{"formula": "SnGeO4", "sg": "Cmmm", "case": "ε_biax = +1% in the (001) plane", "xc": "PBEsol", "V/N [Å3/atom]": 10.9}